Calculated properties

HgZn₂SSe₂(010) surface (Imm2, no. 44), film thickness 4.0 Å | HISS | calculated band gap: 2.79 eV
MgHfBi (P4/nmm), (100) surface, 4.3 Å film | DFT-PBEsol | density of states within about 0.2 eV of the Fermi level: 1.342 states/eV per atom
lanthanum ruthenium aluminum oxide (LaRu₂AlO₆) (Pmn2₁, no. 31), (010) slab, film thickness 11.1 Å | DFT-HSE06 (remark: doubtful) | calculated band gap: 0.37 eV
francium tin iodide (Fr₂SnI₄) (I4/mmm, no. 139), (100) slab, film thickness 15.3 Å | MS0 (remark: doubtful: it includes the strain energy of another functional's geometry) | surface energy: 0.06 J/m2